First-principles data

We ran PET-OMat-S (machine-learned potential) on tetragonal La$_{2}$Ru$_{3}$CoGa$_{4}$ (P$\bar{4}$m2) and found that its minimum optical phonon frequency ω$_{min}$ at the Γ point (imaginary modes negative) is 57.10 cm⁻¹.
We ran PET-MAD-S 1.6 (machine-learned potential) on Mg4Au3Ge (R-3m) and found that its minimum optical phonon frequency ω$_{min}$ at the Γ point (imaginary modes negative) is 38.22 cm⁻¹.
We ran DFT-HSE06 on hexagonal Sc$_{4}$GaC$_{2}$Pb (P$\bar{6}$m2) and found that its minimum optical phonon frequency ω$_{min}$ at the Γ point (imaginary modes negative) is 52.66 cm⁻¹.
When rhombohedral ZrTiPd$_{2}$Si$_{2}$ (R3m) is calculated with DFT-PBEsol, the minimum optical phonon frequency ω$_{min}$ at the Γ point (imaginary modes negative) is 100.4 cm⁻¹.
When orthorhombic VMnCoCu (Pmmm) is calculated with DFT (LDA) (remark: doubtful), the minimum optical phonon frequency ω$_{min}$ at the Γ point (imaginary modes negative) is 184.0 cm⁻¹.
When La4RhLi3 (Pmm2) is calculated with DFT-r2SCAN, the minimum optical phonon frequency ω$_{min}$ at the Γ point (imaginary modes negative) is 24.11 cm⁻¹.
We ran MACE-MPA-0 (machine-learned potential) on InAl3Sb3As (P3m1) and found that its minimum optical phonon frequency ω$_{min}$ at the Γ point (imaginary modes negative) is 34.79 cm⁻¹.
We ran DFT-PBEsol on PdCo2Pt5Ni2 (P2/m) and found that its minimum optical phonon frequency ω$_{min}$ at the Γ point (imaginary modes negative) is 52.67 cm⁻¹.
We ran MACE-MPA-0 (machine-learned potential) on cubic Rb$_{3}$NiH$_{6}$ (Fm$\bar{3}$m) and found that its minimum optical phonon frequency ω$_{min}$ at the Γ point (imaginary modes negative) is 58.65 cm⁻¹.
We ran DFT-PBEsol on CdHgSSe (P3m1) (-1.6% biaxial strain in the (0001) plane) and found that its minimum optical phonon frequency ω$_{min}$ at the Γ point (imaginary modes negative) is 27.14 cm⁻¹.
We ran PET-OMat-S (machine-learned potential) on tetragonal Co$_{2}$Pt$_{4}$AuPd (P4mm) and found that its minimum optical phonon frequency ω$_{min}$ at the Γ point (imaginary modes negative) is 39.56 cm⁻¹.
When Ta3Pd (Cmmm) is calculated with PET-OMat-S (machine-learned potential), the minimum optical phonon frequency ω$_{min}$ at the Γ point (imaginary modes negative) is 50.13 cm⁻¹.
When rhombohedral Sr$_{2}$TeCl$_{2}$ (R$\bar{3}$m) is calculated with rev-vdW-DF2, the minimum optical phonon frequency ω$_{min}$ at the Γ point (imaginary modes negative) is 65.77 cm⁻¹.
We ran SevenNet-l3i5 (machine-learned potential) on rhombohedral Ta$_{2}$Ag$_{2}$C (R$\bar{3}$m) and found that its minimum optical phonon frequency ω$_{min}$ at the Γ point (imaginary modes negative) is 35.16 cm⁻¹.
We ran PET-OMAD-S (machine-learned potential) on tetragonal Li$_{3}$MgTl$_{4}$ (P$\bar{4}$m2) and found that its minimum optical phonon frequency ω$_{min}$ at the Γ point (imaginary modes negative) is -40.73 cm⁻¹.
We ran DFT-HSE06 on Cu2CdZrTe4 (Aem2) and found that its minimum optical phonon frequency ω$_{min}$ at the Γ point (imaginary modes negative) is 26.38 cm⁻¹.